Relaxed structures from a DFT study of these cases:
- TiCl4 adsorbed on a full inhibitor layer of acetylacetone (enol) (bound by Hacac + OH* → C5H7O2* + H2O; 2.0 per nm²) on amorphous TiO2 with 4.1 OH per nm²
- the reaction O-H* + TiCl4 → O-TiCl3* + HCl at a full inhibitor layer of acetylacetone (enol) (bound by Hacac + OH* → C5H7O2* + H2O; 2.0 per nm²) on amorphous TiO2 with 4.1 OH per nm²
- TiCl4 adsorbed on a full inhibitor layer of acetylacetone (enol) (bound by Hacac + OH* → C5H7O2* + H2O; 2.0 per nm²), less one molecule per cell, on amorphous TiO2 with 4.1 OH per nm²
- the reaction O-H* + TiCl4 → O-TiCl3* + HCl at a full inhibitor layer of acetylacetone (enol) (bound by Hacac + OH* → C5H7O2* + H2O; 2.0 per nm²), less one molecule per cell, on amorphous TiO2 with 4.1 OH per nm²
- the reaction [C5H7O2]* + TiCl4 → Cl* + [C5H7O2]TiCl3* at a full inhibitor layer of acetylacetone (enol) (bound by Hacac + OH* → C5H7O2* + H2O; 2.0 per nm²), less one molecule per cell, on amorphous TiO2 with 4.1 OH per nm²

They can include metastable forms and reference structures, such as a clean host or a free molecule. Learned potentials proposed many of the starting structures, and made any amorphous part.

A slab (C10H18O77Ti36), relaxed in r2SCAN+rVV10 with the first 47 atoms held:
141
Lattice="13 0 0 -6.5 11.2583 0 0 0 27.5" pbc="T T F"
O 7.145 3.862 6
O -3.152 5.491 6.403
O 4.19 3.112 6.476
O 3.922 0.177 6.751
Ti 8.773 4.061 6.781
O -2.293 8.465 6.923
O 9.6 2.466 7.042
Ti 5.65 3.967 7.069
Ti -2.344 6.75 7.476
Ti 3.905 1.723 7.724
O 5.365 5.664 7.66
Ti -2.189 10.043 7.885
O -0.652 6.258 7.987
Ti 9.406 1.253 8.396
O 8.118 4.448 8.43
O 4.618 8.38 8.356
O 4.009 11.092 8.418
O 5.609 2.754 8.466
O 7.615 0.843 8.588
O 2.293 1.978 8.579
O -0.467 9.516 8.633
O -3.709 9.711 8.83
Ti 5.281 6.845 9.042
O 4.681 0.531 9.054
O -3.212 6.684 9.059
O 7.301 7.459 9.077
O 1.489 4.777 9.332
O 6.505 10.214 9.357
Ti 4.756 9.804 9.48
Ti 6.247 1.338 9.596
Ti 8.244 5.801 9.605
Ti 0.101 5.889 9.558
Ti -5.105 9.102 9.731
O 9.809 2.031 9.945
O 3.756 6.204 9.909
Ti 1.299 1.832 10.098
Ti 0.307 9.35 10.187
O 2.165 9.78 10.227
O -0.526 1.768 10.281
O 6.402 5.481 10.282
O 0.693 7.411 10.531
Ti 2.87 4.807 10.566
O -1.097 5.112 10.661
O 4.293 3.589 10.766
O 5.373 8.192 10.752
O -0.17 11.157 10.923
O 1.778 0.325 10.963
O 6.783 2.566 11.088
Ti 10.988 1.43 11.194
O 8.9 5.036 11.156
O -1.402 8.994 11.249
O 1.805 3.083 11.345
O 4.386 10.738 11.265
Ti 5.805 4.26 11.443
O -4.387 8.783 11.433
Ti -2.456 4.965 11.834
Ti 2.677 10.113 11.949
O 10.704 3.071 12.146
O 1.942 5.521 12.099
O 8.779 0.72 12.165
O 4.667 5.576 12.322
Ti 1.507 7.303 12.305
O 3.114 8.137 12.338
Ti -2.829 8.59 12.335
Ti 5.088 7.504 12.377
O 0.93 9.345 12.406
O -2.452 6.768 12.529
Ti -0.745 10.39 12.637
Ti 2.154 0.09 12.739
Ti 7.469 1.829 12.678
O -2.694 10.617 12.755
O 6.804 6.986 12.972
O 11.914 1.207 13.089
Ti 1.868 3.406 13.21
O 6.315 3.918 13.341
O 5.492 9.027 13.394
O 6.278 0.72 13.478
O 2.174 1.663 13.59
O -5.567 10.375 13.674
O -2.23 4.76 13.806
Ti -1.475 3.041 13.88
O 0.534 6.885 13.916
O -1.171 9.041 13.88
Ti 5.449 10.837 13.91
O 0.247 3.668 13.965
H 0.298 5.95 14.028
Ti 7.275 8.361 14.033
O 3.502 10.497 14.006
O 8.389 2.627 14.127
O -3.811 8.181 14.061
O 3.226 4.072 14.222
Ti 4.755 5.022 14.162
Ti -2.967 6.471 14.421
O 4.433 6.803 14.478
H 7.132 0.384 14.903
Ti 7.439 4.194 15.046
O 8.514 5.604 15.017
O 1.361 9.009 15.209
Ti -0.348 8.225 15.321
O 10.811 2.397 15.419
O 7.866 0.378 15.552
O -1.707 6.914 15.558
O 6.599 8.01 15.643
Ti 2.714 10.066 15.6
O 12.2 0.005 15.65
O 5.858 4.815 15.667
H 11.968 0.948 15.774
Ti 9.037 1.898 15.794
Ti 4.9 7.434 16.186
O 3.916 8.902 16.427
O 8.11 3.199 16.54
O -0.993 9.69 16.46
H 2.485 3.507 16.651
O 3.481 6.056 16.727
O 9.725 0.337 16.898
H 10.655 0.241 17.137
O 0.384 7.492 17.11
H 5.886 1.02 17.156
H 1.399 4.732 17.281
C 2.31 4.174 17.501
C -0.457 10.198 17.509
C 3.465 5.119 17.585
H 4.448 0.291 17.861
C 5.538 0.293 17.895
O 5.648 6.897 17.922
C 0.815 8.178 18.081
C 0.505 9.541 18.268
H 2.194 3.576 18.403
C 4.471 4.955 18.546
C 5.52 5.858 18.664
H 2.718 7.564 18.756
H 5.885 0.599 18.879
H 7.51 5.375 19.148
C 1.679 7.49 19.092
H 0.901 10.041 19.14
H 4.419 4.118 19.228
H 1.42 6.435 19.151
C 6.599 5.665 19.679
H 1.605 7.955 20.074
H 6.808 6.609 20.182
H 6.351 4.894 20.404

A slab (C10Cl4H18O77Ti37), relaxed in r2SCAN+rVV10 with the first 47 atoms held:
146
Lattice="13 0 0 -6.5 11.2583 0 0 0 27.5" pbc="T T F"
O 7.145 3.862 6
O -3.152 5.491 6.403
O 4.19 3.112 6.476
O 3.922 0.177 6.751
Ti 8.773 4.061 6.781
O -2.293 8.465 6.923
O 9.6 2.466 7.042
Ti 5.65 3.967 7.069
Ti -2.344 6.75 7.476
Ti 3.905 1.723 7.724
O 5.365 5.664 7.66
Ti -2.189 10.043 7.885
O -0.652 6.258 7.987
Ti 9.406 1.253 8.396
O 8.118 4.448 8.43
O 4.618 8.38 8.356
O 4.009 11.092 8.418
O 5.609 2.754 8.466
O 7.615 0.843 8.588
O 2.293 1.978 8.579
O -0.467 9.516 8.633
O -3.709 9.711 8.83
Ti 5.281 6.845 9.042
O 4.681 0.531 9.054
O -3.212 6.684 9.059
O 7.301 7.459 9.077
O 1.489 4.777 9.332
O 6.505 10.214 9.357
Ti 4.756 9.804 9.48
Ti 6.247 1.338 9.596
Ti 8.244 5.801 9.605
Ti 0.101 5.889 9.558
Ti -5.105 9.102 9.731
O 9.809 2.031 9.945
O 3.756 6.204 9.909
Ti 1.299 1.832 10.098
Ti 0.307 9.35 10.187
O 2.165 9.78 10.227
O -0.526 1.768 10.281
O 6.402 5.481 10.282
O 0.693 7.411 10.531
Ti 2.87 4.807 10.566
O -1.097 5.112 10.661
O 4.293 3.589 10.766
O 5.373 8.192 10.752
O -0.17 11.157 10.923
O 1.778 0.325 10.963
O 6.778 2.563 11.094
Ti 10.99 1.428 11.195
O 8.907 5.031 11.153
O -1.398 8.987 11.246
O 1.799 3.088 11.341
O 4.379 10.738 11.259
Ti 5.8 4.265 11.448
O -4.4 8.778 11.438
Ti -2.449 4.954 11.838
Ti 2.68 10.095 11.931
O 1.942 5.524 12.099
O 8.789 0.691 12.191
O 10.713 3.053 12.162
O 4.654 5.599 12.312
Ti 1.504 7.305 12.308
O 3.115 8.149 12.346
Ti -2.833 8.586 12.323
Ti 5.09 7.515 12.378
O 0.929 9.335 12.395
O -2.453 6.767 12.515
Ti -0.746 10.377 12.648
Ti 2.17 0.109 12.741
Ti 7.459 1.792 12.667
O -2.69 10.608 12.744
O 6.801 7.003 12.97
O 11.95 1.182 13.105
Ti 1.881 3.423 13.213
O 6.28 3.951 13.341
O 5.516 9.087 13.334
O 6.274 0.698 13.493
O 2.22 1.683 13.579
O -5.541 10.403 13.697
O -2.183 4.771 13.797
Ti -1.452 3.025 13.89
O 0.532 6.873 13.91
O -1.155 9.047 13.897
O 0.275 3.661 13.988
H 0.325 5.933 14.045
Ti 7.305 8.389 14.004
Ti 5.458 10.833 13.958
O 8.337 2.629 14.102
O -3.791 8.186 14.051
O 3.571 10.543 14.125
O 3.227 4.108 14.228
Ti 4.748 5.062 14.159
Ti -2.939 6.47 14.412
O 4.45 6.857 14.466
H 7.121 0.358 14.965
Ti 7.429 4.224 15.02
O 8.533 5.616 14.979
O 1.405 8.996 15.158
Ti -0.324 8.207 15.328
O 10.752 2.42 15.372
O 7.872 0.369 15.592
O 5.874 4.884 15.65
O -1.694 6.929 15.569
O 6.617 8.092 15.614
Ti 2.705 10.049 15.671
Ti 9.01 1.929 15.767
O 5.857 11.117 15.765
Ti 4.935 7.44 16.192
O 8.089 3.234 16.51
O 3.923 8.889 16.475
O -0.863 9.668 16.509
Cl -3.938 11.193 16.525
H 2.705 3.38 16.725
O 3.573 6.034 16.736
O 9.798 0.418 16.907
H 10.765 0.475 16.914
Ti 0.453 0.028 17.128
H 5.555 0.879 17.107
O 0.48 7.433 17.061
H 1.561 4.613 17.23
C 2.483 4.105 17.517
C -0.203 10.178 17.485
C 3.607 5.08 17.583
O 5.765 6.878 17.865
C 5.852 0.265 17.956
Cl -0.071 1.988 17.971
C 1.003 8.106 17.994
C 0.828 9.502 18.136
H 6.629 0.761 18.536
H 2.352 3.562 18.45
C 4.637 4.924 18.516
H 4.97 0.135 18.59
H 9.501 0.622 18.575
C 5.678 5.838 18.612
Cl 6.487 9.84 18.699
H 2.868 7.562 18.83
H 7.692 5.408 19.038
H 1.607 6.323 19
C 1.807 7.391 19.034
H 1.298 9.991 18.979
H 4.611 4.082 19.192
C 6.787 5.667 19.595
Cl 9.306 0.884 19.856
H 1.598 7.784 20.028
H 6.982 6.613 20.102
H 6.581 4.882 20.318

A slab (C10Cl3H17O77Ti37), relaxed in r2SCAN+rVV10 with the first 47 atoms held:
144
Lattice="13 0 0 -6.5 11.2583 0 0 0 27.5" pbc="T T F"
O 7.145 3.862 6
O -3.152 5.491 6.403
O 4.19 3.112 6.476
O 3.922 0.177 6.751
Ti 8.773 4.061 6.781
O -2.293 8.465 6.923
O 9.6 2.466 7.042
Ti 5.65 3.967 7.069
Ti -2.344 6.75 7.476
Ti 3.905 1.723 7.724
O 5.365 5.664 7.66
Ti -2.189 10.043 7.885
O -0.652 6.258 7.987
Ti 9.406 1.253 8.396
O 8.118 4.448 8.43
O 4.618 8.38 8.356
O 4.009 11.092 8.418
O 5.609 2.754 8.466
O 7.615 0.843 8.588
O 2.293 1.978 8.579
O -0.467 9.516 8.633
O -3.709 9.711 8.83
Ti 5.281 6.845 9.042
O 4.681 0.531 9.054
O -3.212 6.684 9.059
O 7.301 7.459 9.077
O 1.489 4.777 9.332
O 6.505 10.214 9.357
Ti 4.756 9.804 9.48
Ti 6.247 1.338 9.596
Ti 8.244 5.801 9.605
Ti 0.101 5.889 9.558
Ti -5.105 9.102 9.731
O 9.809 2.031 9.945
O 3.756 6.204 9.909
Ti 1.299 1.832 10.098
Ti 0.307 9.35 10.187
O 2.165 9.78 10.227
O -0.526 1.768 10.281
O 6.402 5.481 10.282
O 0.693 7.411 10.531
Ti 2.87 4.807 10.566
O -1.097 5.112 10.661
O 4.293 3.589 10.766
O 5.373 8.192 10.752
O -0.17 11.157 10.923
O 1.778 0.325 10.963
O 6.781 2.568 11.092
Ti 10.99 1.428 11.195
O 8.908 5.033 11.153
O -1.399 8.988 11.248
O 1.799 3.087 11.343
O 4.378 10.739 11.256
Ti 5.799 4.265 11.448
O -4.401 8.775 11.439
Ti -2.449 4.954 11.839
Ti 2.679 10.097 11.935
O 1.94 5.524 12.099
O 8.786 0.693 12.192
O 10.71 3.053 12.164
O 4.652 5.597 12.313
Ti 1.504 7.305 12.307
O 3.115 8.148 12.345
Ti -2.834 8.584 12.325
Ti 5.089 7.511 12.376
O 0.929 9.337 12.397
O -2.451 6.766 12.518
Ti -0.75 10.382 12.642
Ti 2.168 0.109 12.742
Ti 7.463 1.803 12.669
O -2.693 10.605 12.746
O 6.801 6.997 12.972
O 11.948 1.181 13.104
Ti 1.878 3.422 13.216
O 6.278 3.95 13.343
O 5.52 9.082 13.33
O 6.26 0.711 13.478
O 2.22 1.682 13.582
O -5.542 10.401 13.695
O -2.181 4.77 13.799
Ti -1.459 3.02 13.894
O 0.526 6.875 13.907
O -1.153 9.052 13.9
O 0.271 3.652 13.991
H 0.291 5.939 14.024
Ti 7.306 8.386 14.001
Ti 5.452 10.828 13.952
O 8.337 2.637 14.102
O -3.791 8.183 14.054
O 3.57 10.529 14.109
O 3.225 4.108 14.232
Ti 4.75 5.056 14.159
Ti -2.938 6.466 14.418
O 4.451 6.855 14.467
H 7.127 0.361 14.884
Ti 7.432 4.216 15.03
O 8.54 5.608 14.995
O 1.409 8.983 15.17
Ti -0.319 8.214 15.324
O 10.743 2.414 15.375
O 7.867 0.363 15.527
O -1.69 6.93 15.569
O 6.62 8.09 15.615
O 5.871 4.881 15.654
Ti 2.709 10.056 15.67
Ti 9.006 1.907 15.778
O 5.853 11.107 15.757
Ti 4.937 7.444 16.184
O 8.075 3.217 16.517
O 3.933 8.896 16.468
O -0.865 9.692 16.498
Cl -3.961 11.203 16.553
H 2.684 3.398 16.74
O 3.563 6.048 16.743
O 9.7 0.397 16.914
H 5.562 0.909 17.04
Ti 0.421 0.041 17.125
O 0.464 7.454 17.085
H 10.625 0.454 17.181
H 1.544 4.637 17.237
C 2.462 4.127 17.528
C -0.191 10.215 17.454
C 3.59 5.099 17.592
C 5.884 0.319 17.897
O 5.763 6.886 17.869
Cl -0.112 2.012 17.955
C 0.997 8.141 18.001
C 0.836 9.541 18.116
H 6.684 0.832 18.427
H 2.327 3.589 18.464
C 4.617 4.945 18.531
H 5.025 0.216 18.565
C 5.662 5.854 18.624
Cl 6.431 9.871 18.714
H 2.867 7.589 18.823
H 1.331 10.046 18.934
H 1.595 6.369 19.032
C 1.807 7.435 19.044
H 7.675 5.44 19.075
H 4.584 4.108 19.213
C 6.76 5.688 19.62
H 1.613 7.847 20.035
H 6.94 6.634 20.133
H 6.549 4.901 20.34

A slab (C10H18O77Ti36), relaxed in r2SCAN+rVV10 with the first 47 atoms held:
141
Lattice="13 0 0 -6.5 11.2583 0 0 0 27.5" pbc="T T F"
O 7.145 3.862 6
O -3.152 5.491 6.403
O 4.19 3.112 6.476
O 3.922 0.177 6.751
Ti 8.773 4.061 6.781
O -2.293 8.465 6.923
O 9.6 2.466 7.042
Ti 5.65 3.967 7.069
Ti -2.344 6.75 7.476
Ti 3.905 1.723 7.724
O 5.365 5.664 7.66
Ti -2.189 10.043 7.885
O -0.652 6.258 7.987
Ti 9.406 1.253 8.396
O 8.118 4.448 8.43
O 4.618 8.38 8.356
O 4.009 11.092 8.418
O 5.609 2.754 8.466
O 7.615 0.843 8.588
O 2.293 1.978 8.579
O -0.467 9.516 8.633
O -3.709 9.711 8.83
Ti 5.281 6.845 9.042
O 4.681 0.531 9.054
O -3.212 6.684 9.059
O 7.301 7.459 9.077
O 1.489 4.777 9.332
O 6.505 10.214 9.357
Ti 4.756 9.804 9.48
Ti 6.247 1.338 9.596
Ti 8.244 5.801 9.605
Ti 0.101 5.889 9.558
Ti -5.105 9.102 9.731
O 9.809 2.031 9.945
O 3.756 6.204 9.909
Ti 1.299 1.832 10.098
Ti 0.307 9.35 10.187
O 2.165 9.78 10.227
O -0.526 1.768 10.281
O 6.402 5.481 10.282
O 0.693 7.411 10.531
Ti 2.87 4.807 10.566
O -1.097 5.112 10.661
O 4.293 3.589 10.766
O 5.373 8.192 10.752
O -0.17 11.157 10.923
O 1.778 0.325 10.963
O 6.779 2.567 11.093
Ti 10.989 1.433 11.198
O 8.902 5.033 11.155
O -1.405 8.992 11.246
O 1.802 3.085 11.344
O 4.38 10.743 11.259
Ti 5.803 4.261 11.444
O -4.4 8.78 11.439
Ti -2.453 4.957 11.836
Ti 2.679 10.11 11.945
O 1.944 5.522 12.1
O 8.778 0.71 12.176
O 10.705 3.061 12.16
O 4.658 5.589 12.312
Ti 1.506 7.304 12.305
O 3.115 8.14 12.336
Ti -2.834 8.588 12.329
Ti 5.081 7.508 12.371
O 0.928 9.339 12.401
O -2.46 6.77 12.516
Ti -0.747 10.385 12.637
Ti 2.161 0.1 12.742
Ti 7.46 1.813 12.677
O -2.693 10.613 12.752
O 6.793 6.986 12.991
O 11.933 1.2 13.109
Ti 1.879 3.414 13.213
O 6.285 3.936 13.347
O 5.517 9.067 13.333
O 6.267 0.709 13.485
O 2.205 1.672 13.589
O -5.542 10.385 13.701
O -2.191 4.774 13.793
Ti -1.452 3.025 13.889
O 0.534 6.881 13.913
O -1.17 9.038 13.884
Ti 5.449 10.825 13.934
O 0.273 3.673 13.979
H 0.303 5.945 14.03
Ti 7.29 8.374 14.017
O 3.519 10.493 14.022
O 8.349 2.636 14.114
O -3.808 8.178 14.06
O 3.236 4.087 14.228
Ti 4.754 5.042 14.153
Ti -2.946 6.462 14.416
O 4.431 6.84 14.461
H 7.121 0.368 14.929
Ti 7.432 4.211 15.044
O 8.531 5.605 15.007
O 1.372 9.014 15.188
Ti -0.337 8.222 15.316
O 10.762 2.447 15.387
O 7.868 0.373 15.562
O -1.698 6.921 15.565
O 6.576 8.119 15.644
Ti 2.716 10.072 15.614
O 5.864 4.884 15.659
O 5.739 11.046 15.72
Ti 9.028 1.914 15.781
H 6.135 10.269 16.149
Ti 4.893 7.424 16.177
O 3.905 8.879 16.45
O 8.082 3.214 16.53
O -0.947 9.689 16.478
H 2.518 3.458 16.655
O 3.481 6.041 16.714
O 9.814 0.386 16.821
H 10.788 0.381 16.819
H 5.602 0.953 16.999
O 0.428 7.482 17.1
H 1.417 4.692 17.24
C 2.328 4.146 17.486
C -0.332 10.216 17.472
C 3.479 5.096 17.564
C 5.69 0.315 17.879
O 5.663 6.88 17.901
C 0.913 8.179 18.036
C 0.67 9.562 18.183
H 4.691 0.218 18.312
H 2.202 3.568 18.4
C 4.5 4.924 18.509
H 6.354 0.78 18.605
C 5.548 5.828 18.628
H 2.815 7.637 18.779
H 1.127 10.076 19.017
H 7.552 5.367 19.073
H 1.557 6.426 19.071
C 1.767 7.493 19.058
H 4.46 4.077 19.179
C 6.641 5.62 19.624
H 1.622 7.92 20.05
H 6.836 6.549 20.16
H 6.415 4.819 20.324

A slab (C10Cl4H18O77Ti37), relaxed in r2SCAN+rVV10 with the first 47 atoms held:
146
Lattice="13 0 0 -6.5 11.2583 0 0 0 27.5" pbc="T T F"
O 7.145 3.862 6
O -3.152 5.491 6.403
O 4.19 3.112 6.476
O 3.922 0.177 6.751
Ti 8.773 4.061 6.781
O -2.293 8.465 6.923
O 9.6 2.466 7.042
Ti 5.65 3.967 7.069
Ti -2.344 6.75 7.476
Ti 3.905 1.723 7.724
O 5.365 5.664 7.66
Ti -2.189 10.043 7.885
O -0.652 6.258 7.987
Ti 9.406 1.253 8.396
O 8.118 4.448 8.43
O 4.618 8.38 8.356
O 4.009 11.092 8.418
O 5.609 2.754 8.466
O 7.615 0.843 8.588
O 2.293 1.978 8.579
O -0.467 9.516 8.633
O -3.709 9.711 8.83
Ti 5.281 6.845 9.042
O 4.681 0.531 9.054
O -3.212 6.684 9.059
O 7.301 7.459 9.077
O 1.489 4.777 9.332
O 6.505 10.214 9.357
Ti 4.756 9.804 9.48
Ti 6.247 1.338 9.596
Ti 8.244 5.801 9.605
Ti 0.101 5.889 9.558
Ti -5.105 9.102 9.731
O 9.809 2.031 9.945
O 3.756 6.204 9.909
Ti 1.299 1.832 10.098
Ti 0.307 9.35 10.187
O 2.165 9.78 10.227
O -0.526 1.768 10.281
O 6.402 5.481 10.282
O 0.693 7.411 10.531
Ti 2.87 4.807 10.566
O -1.097 5.112 10.661
O 4.293 3.589 10.766
O 5.373 8.192 10.752
O -0.17 11.157 10.923
O 1.778 0.325 10.963
O 6.774 2.552 11.069
O 8.903 5.026 11.144
Ti 10.986 1.42 11.195
O -1.397 8.985 11.214
O 1.825 3.079 11.335
O 4.378 10.715 11.271
Ti 5.816 4.253 11.442
O -4.382 8.805 11.439
Ti -2.457 4.936 11.832
Ti 2.65 10.154 11.951
O 8.754 0.736 12.142
O 10.677 3.05 12.133
O 1.971 5.519 12.117
Ti 1.49 7.284 12.346
Ti 5.06 7.494 12.339
Ti -2.793 8.582 12.311
O 4.729 5.58 12.42
O 3.099 8.104 12.385
O 0.921 9.36 12.418
O -2.477 6.751 12.52
Ti -0.731 10.443 12.608
Ti 2.161 0.07 12.72
Ti 7.455 1.877 12.71
O -2.66 10.624 12.745
O 6.807 7.028 12.904
O 11.855 1.158 13.089
Ti 1.878 3.389 13.2
O 6.446 3.848 13.267
O 5.4 8.976 13.448
O 6.296 0.729 13.491
O 2.152 1.625 13.567
O -5.621 10.35 13.584
O 0.209 3.574 13.81
O -2.297 4.738 13.81
O -1.197 8.979 13.807
Ti -1.488 2.994 13.871
Ti 7.316 8.383 13.936
Ti 5.404 10.785 13.917
O 0.634 6.967 14.028
O -3.798 8.19 14.035
O 3.438 10.541 14.031
O 3.34 3.951 14.139
O 8.442 2.546 14.189
Ti 4.841 4.897 14.242
Ti -3.046 6.428 14.381
H 0.935 6.229 14.658
O 8.378 5.671 14.849
O 4.532 6.55 14.927
Ti 7.533 4.089 15.046
H 7.085 0.471 15.216
Ti -0.368 8.309 15.25
O 10.882 2.371 15.424
O 1.139 9.24 15.389
O -1.791 6.87 15.62
O 6.717 8.15 15.619
Ti 2.693 10.15 15.649
O 5.89 4.309 15.677
O 1.346 5.126 15.721
O 5.764 11.025 15.682
O 7.87 0.475 15.787
Ti 9.162 1.922 15.884
H 6.245 10.346 16.182
Ti 5.117 7.641 16.332
O 3.751 8.839 16.289
H 2.336 2.986 16.572
O 8.349 3.321 16.575
H 10.893 0.282 16.819
C 1.966 5.084 16.79
Cl -1.688 9.526 16.835
O 9.918 0.328 16.86
O 0.15 7.27 17.026
H 3.732 3.945 17.103
C 2.648 3.813 17.204
O 5.271 6.248 17.625
Ti -1.759 6.866 17.603
C 2.126 6.22 17.672
Cl -3.99 7.038 17.655
C 1.287 7.281 17.732
Cl -1.49 4.685 17.854
O 5.769 8.801 17.955
H 1.144 9.37 18.117
H 2.442 3.595 18.254
H 2.959 6.201 18.362
H 6.56 4.14 18.474
C 1.55 8.473 18.59
C 5.83 6.091 18.788
H 2.618 8.589 18.768
C 6.26 8.477 19.074
C 5.97 4.675 19.224
H 4.989 4.196 19.254
C 6.28 7.149 19.548
H 1.033 8.375 19.546
H -5.059 9.643 19.553
Cl -1.417 7.536 19.718
H 6.409 10.514 19.689
C 6.899 9.561 19.88
H 6.449 4.595 20.196
H 6.742 6.944 20.502
H 6.9 9.335 20.945

A slab (C10Cl4H18O77Ti37), relaxed in r2SCAN+rVV10 with the first 47 atoms held:
146
Lattice="13 0 0 -6.5 11.2583 0 0 0 27.5" pbc="T T F"
O 7.145 3.862 6
O -3.152 5.491 6.403
O 4.19 3.112 6.476
O 3.922 0.177 6.751
Ti 8.773 4.061 6.781
O -2.293 8.465 6.923
O 9.6 2.466 7.042
Ti 5.65 3.967 7.069
Ti -2.344 6.75 7.476
Ti 3.905 1.723 7.724
O 5.365 5.664 7.66
Ti -2.189 10.043 7.885
O -0.652 6.258 7.987
Ti 9.406 1.253 8.396
O 8.118 4.448 8.43
O 4.618 8.38 8.356
O 4.009 11.092 8.418
O 5.609 2.754 8.466
O 7.615 0.843 8.588
O 2.293 1.978 8.579
O -0.467 9.516 8.633
O -3.709 9.711 8.83
Ti 5.281 6.845 9.042
O 4.681 0.531 9.054
O -3.212 6.684 9.059
O 7.301 7.459 9.077
O 1.489 4.777 9.332
O 6.505 10.214 9.357
Ti 4.756 9.804 9.48
Ti 6.247 1.338 9.596
Ti 8.244 5.801 9.605
Ti 0.101 5.889 9.558
Ti -5.105 9.102 9.731
O 9.809 2.031 9.945
O 3.756 6.204 9.909
Ti 1.299 1.832 10.098
Ti 0.307 9.35 10.187
O 2.165 9.78 10.227
O -0.526 1.768 10.281
O 6.402 5.481 10.282
O 0.693 7.411 10.531
Ti 2.87 4.807 10.566
O -1.097 5.112 10.661
O 4.293 3.589 10.766
O 5.373 8.192 10.752
O -0.17 11.157 10.923
O 1.778 0.325 10.963
O 6.786 2.535 11.128
Ti 10.977 1.456 11.206
O 8.889 5.042 11.159
O -1.41 9.011 11.233
O 1.815 3.085 11.33
O 4.408 10.757 11.277
Ti 5.829 4.218 11.423
O -4.422 8.886 11.476
Ti -2.458 5.001 11.829
Ti 2.646 10.169 11.94
O 10.699 3.109 12.149
O 1.942 5.501 12.109
O 8.814 0.781 12.168
O 4.675 5.537 12.311
Ti 1.52 7.3 12.293
Ti 5.072 7.462 12.343
O 3.116 8.095 12.274
Ti -2.814 8.653 12.324
O 0.932 9.347 12.4
O -2.481 6.819 12.493
Ti 2.122 0.055 12.74
Ti -0.708 10.436 12.662
Ti 7.514 1.878 12.79
O -2.68 10.672 12.768
O 6.796 6.953 12.973
O 11.839 1.233 13.149
Ti 1.876 3.407 13.193
O 6.335 3.873 13.34
O 5.509 8.996 13.316
O 2.154 1.643 13.532
O 6.424 0.671 13.576
O -2.177 4.833 13.779
O 3.454 10.303 13.797
O -5.677 10.456 13.782
Ti 5.366 10.789 13.816
Ti -1.465 3.095 13.879
O 0.257 3.68 13.945
O 0.588 6.922 13.949
O -1.17 9.051 13.856
Ti 7.258 8.349 14.009
Ti 4.74 5.014 14.134
H 0.38 5.986 14.099
O -3.819 8.238 14.057
O 3.239 4.021 14.221
O 8.425 2.634 14.257
Ti -2.938 6.546 14.391
O 4.37 6.776 14.457
O 8.558 5.662 14.946
Ti 7.461 4.271 15.007
O 1.41 9.111 15.181
Ti -0.325 8.257 15.313
H 7.649 0.302 15.373
O 10.883 2.652 15.527
Ti 2.93 9.885 15.504
O 5.892 4.972 15.615
O -1.681 6.98 15.554
O 6.582 7.992 15.61
O 4.918 10.97 15.622
O 8.466 0.359 15.902
Ti 9.192 2.169 16.1
Ti 4.957 7.242 16.2
O -0.923 9.738 16.438
H 5.554 11.055 16.351
O 3.873 8.648 16.483
H -0.847 2.146 16.578
O 8.062 3.434 16.585
H 2.646 3.308 16.798
O 3.592 5.866 16.802
O 0.44 7.532 17.055
H 5.967 1.041 17.314
Cl 0.16 1.613 17.253
H 1.576 4.501 17.496
C -0.467 10.191 17.553
C 2.515 3.971 17.659
C 3.648 4.938 17.674
H 4.436 0.31 17.768
O 9.808 1.647 17.826
O 5.79 6.779 17.91
C 5.511 0.275 17.95
C 0.813 8.166 18.088
C 0.439 9.501 18.346
H 2.459 3.367 18.563
C 4.703 4.806 18.584
C 5.727 5.743 18.667
H 2.694 7.43 18.671
H 5.735 0.514 18.987
H 7.749 5.373 19.106
C 1.675 7.44 19.068
H 1.343 6.406 19.162
H 4.694 3.981 19.281
H 0.77 9.96 19.267
Ti 10.035 1.188 19.469
Cl 4.192 10.335 19.474
C 6.833 5.604 19.657
H 1.689 7.928 20.04
H 6.993 6.556 20.166
H 6.648 4.813 20.38
Cl 8.08 1.352 20.5
Cl 11.466 2.537 20.456
